According to r2SCAN meta-GGA, AlCa (space group Pbcm) has a R(450 nm) of 54 %, a R(550 nm) of 56 %, a R(633 nm) of 60 % and a R(650 nm) of 60 %.
According to r2SCAN meta-GGA, Sr2MgNi3As4 (space group P-4m2) has a volume per atom of 18.4 A^3/atom.
At the r2SCAN meta-GGA level, W2Nb (space group Fmmm) shows a single-crystal elastic constant C11 of 457 GPa, a single-crystal elastic constant C12 of 172 GPa, a single-crystal elastic constant C13 of 175 GPa, a single-crystal elastic constant C22 of 408 GPa, a single-crystal elastic constant C23 of 218 GPa and a single-crystal elastic constant C33 of 409 GPa.
According to r²SCAN+rVV10, GaK3Sb2 (space group Ibam) has an energy separation between the two highest valence bands of 0.00 eV.
According to r2SCAN meta-GGA, NbInBiO6 (space group P4_2nm) has a DOS at the Fermi level of 0.18 per eV per atom.
According to r2SCAN meta-GGA, TaAgO2F2 (space group P2_1/m) has a linear pressure coefficient of Eg of -4.3 meV/GPa, a calculated derivative of the band gap with respect to ln V of 0.24 eV, a calculated logarithmic volume derivative of the minimum direct bandgap of -0.24 eV and an incompressibility K of 55.2 GPa.
According to r²SCAN+rVV10, CuTe (space group P4/nmm) has a Cu 3d PDOS at EF (states/eV/Cu atom) of 0.24, a Te 5s PDOS at EF (states/eV/Te atom) of 0.011 and a Te 5p PDOS at EF (states/eV/Te atom) of 0.70.
According to r2SCAN meta-GGA, Ga2AuPd3 (space group Ibam) has a worst-axis ρ0λ of 15.2 ×10⁻¹⁶ Ω m².
At the r2SCAN meta-GGA level, Rh3Ca2P3 (space group Immm) shows a Drude plasma energy ħΩ_p of 2.79 eV, a Fermi velocity vF (rms) of 4.08 ×10⁵ m/s, a ρλ of 27.4 ×10⁻¹⁶ Ω m², a lowest free-carrier plasma energy of 1.88 eV, a ħω_p (max) of 3.68 eV and a ρ0λ along the best axis of 16.3 ×10⁻¹⁶ Ω m².
According to r2SCAN meta-GGA, Rb2CuCr4O14·2H2O (space group P-1) has a calculated band gap Eg of 1.52 eV.
At the r2SCAN meta-GGA level, Nb4SiC2 (space group Cmcm) shows a mean Bader effective charge QB of Nb of 1.25 e, a mean Bader effective charge QB of Si of -1.28 e and a mean Bader effective charge QB of C of -1.86 e.
At the r2SCAN meta-GGA level, Bi3Ni2Te (space group C2/m) shows a formation enthalpy of 0.00 eV atom⁻¹.